Simulation summary

Mg8Cd2SeS9 in P3m1 / DFT-r2SCAN / energy of formation -1.5 eV/atom
K6O in I4/mmm / DFT-r2SCAN / energy of formation -0.5 eV/atom
Co1 Mn1 Si4 in I41/acd / DFT-r2SCAN / energy of formation -0.3 eV/atom
Cu1 O4 Rh1 Ru1 in Imma / DFT-r2SCAN / energy of formation -0.9 eV/atom
Hf1 O4 Sn1 in C2/c / DFT-r2SCAN / energy of formation -2.8 eV/atom
CaCu2Au3 in P6/mmm / DFT-r2SCAN / energy of formation -0.3 eV/atom
Al3 Nb1 O6 in P63/mmc / r2SCAN+rVV10 / energy of formation -3.1 eV/atom
O6 Sb1 Ti1 Y1 in Pna21 / DFT-r2SCAN / energy of formation -2.9 eV/atom
As1 Ga1 Se1 Si1 in R3m / vdW-DF3-opt2 / energy of formation -0.3 eV/atom
SrLaTiO4 in I4mm / SCAN / energy of formation -3.4 eV/atom
LiBa2AgB2S6 in P21/c / DFT-HSE06 / energy of formation -1.2 eV/atom
Hg1 O2 Zn1 in I-4m2 / r2SCAN+rVV10 / energy of formation -0.9 eV/atom
Bi3 Cl1 S4 in P21/m / DFT-r2SCAN / energy of formation -0.6 eV/atom
O6 Ru1 Sn1 Y1 in Pna21 / DFT-r2SCAN / energy of formation -2.1 eV/atom
ZnAl2SnN4 in I-4 / r2SCANh / energy of formation -0.9 eV/atom
NiSnSi2O7 in C2 / r2SCAN+U / energy of formation -2.4 eV/atom
BaVO3 in C2221 / r2SCAN+U / energy of formation -2.9 eV/atom
O4 Se1 Te1 in P42/n / r2SCAN+D4 / energy of formation -0.9 eV/atom
kagome Fe3Sn2 in R-3m / DFT-r2SCAN / energy of formation 0.1 eV/atom
LiSr6Mg23 in Fm-3m / DFT-r2SCAN / energy of formation -0.1 eV/atom
Mg10 N1 in P-3m1 / DFT-r2SCAN / energy of formation -0.1 eV/atom
Cl2 S4 Sc5 in P3m1 / DFT-r2SCAN / energy of formation -2.2 eV/atom
scandium niobate in I41 / DFT-HSE06 / energy of formation -3.2 eV/atom
Cs1 Cu1 Pr1 Te3 in Cmcm / optB86b-vdW / energy of formation -0.9 eV/atom
Ca1 Ge1 Sc1 in Pnma / DFT-r2SCAN / energy of formation -0.7 eV/atom
Ruddlesden-Popper Ba2ZrO4 in I4/mmm / r2SCAN+rVV10 / energy of formation -3.4 eV/atom
C12 Li1 Na1 in P6/mmm / DFT-r2SCAN / energy of formation 0.0 eV/atom
La3 Mg2 O9 Ta1 in P21/c / DFT-r2SCAN / energy of formation -3.5 eV/atom
Mo4 Pb1 Re2 S6 Se2 in P-1 / DFT-r2SCAN / energy of formation -0.7 eV/atom
Ga1 Mn4 S5 in I4/m / DFT-r2SCAN / energy of formation -0.9 eV/atom
Ba2 Te1 in Pnma / DFT-r2SCAN / energy of formation -1.3 eV/atom
Ge2 In4 Mg1 N8 Zn1 in P-4 / r2SCANh / energy of formation -0.3 eV/atom